Calculated properties

compound & space group & case & functional & net moment [μB per atom] \\
\hline
B2 NiMn & Pm-3m & - & DFT (PBEsol) & 2.2 \\
IrCo5 & C2/m & +0.5% uniaxial strain along [100] & LDA (VWN) & 1.2 \\
Co1 O3 Ti1 & R-3 & +3% biaxial strain in the (10-10) plane & r2SCAN meta-GGA & 0.6 \\
Cu1 Nd2 O4 & I4/mmm & -0.75% uniaxial strain along [001] & DFT-LDA & 0.8 \\